According to DD-PBE0 on HSE06 geometries, C on Si's site next to interstitial K in alpha-quartz SiO2 (space group P3221) (charge 0, spin 1/2, about C1 symmetry, nucleus: Si with 4 O at 1.59 to 1.64 Å, 2.74 Å from the atom with the most spin) has an integrated spin magnetization in the atom's Voronoi volume of 0.003 electrons.